First-principles data

Ti-doped t-HfO2 (P42/nmc, 6.25% Ti on cation sites), epitaxially strained to the (111) plane of the polar phase at +3% biaxial strain, in its own lowest-energy orientation, single Hf30Ti2O64 SQS / r2SCAN+rVV10 (remark: not checked against measurements; the tetragonal cell is distorted, and is tetragonal only on average) / direction-averaged optical permittivity 4.78